ordered In0.5Ga0.5Te (P3m1) / rev-vdW-DF2 / mean density of states in a window of roughly ±0.4 eV centred on E_F: 0.051 states/eV per atom
Ga3NAsSb (Cm), N_{i}⁰ defect, 36-atom host supercell / r2SCAN-L / mean density of states in a window of roughly ±0.4 eV centred on E_F: 0.124 states/eV per atom
Nb2VAu2 (I4/mmm), Nb_{V}⁰ defect, 25-atom host supercell / optPBE-vdW / mean density of states in a window of roughly ±0.4 eV centred on E_F: 0.720 states/eV per atom
L12 TaIr3 (Pm-3m) / MS-PBEl / mean density of states in a window of roughly ±0.4 eV centred on E_F: 0.395 states/eV per atom
La3Fe2Sn7 (P2/m), Ba_{La} defect (next to 4 Fe and 10 Sn), 1-in-6 replacement / WC / mean density of states in a window of roughly ±0.4 eV centred on E_F: 0.735 states/eV per atom / electron spin polarization in an energy window around E_F: -27.42 % / total spin moment per cell: 6.239 μB / largest local magnetic moment (spin contribution): 1.745 μB
Pd5Au (C2/m), Au_{Pd}⁰ defect (site 3 of 3), 36-atom host supercell / r2SCAN+SOC / mean density of states in a window of roughly ±0.4 eV centred on E_F: 1.433 states/eV per atom
MnGaAl (Amm2), Sn substituting for Al (site 1 of 2), 1 in 12 / DFT-HSE06 (remark: doubtful: the cells may be in different spin or electronic states, so their differences needn't come from the stated change) / mean density of states in a window of roughly ±0.4 eV centred on E_F: 0.333 states/eV per atom / electron spin polarization in an energy window around E_F: -17.41 % / total spin moment per cell: 28 μB / largest local magnetic moment (spin contribution): 3.045 μB
Sr2Mg3GaSn4 (P-4m2) / BEEF-vdW / mean density of states in a window of roughly ±0.4 eV centred on E_F: 0.298 states/eV per atom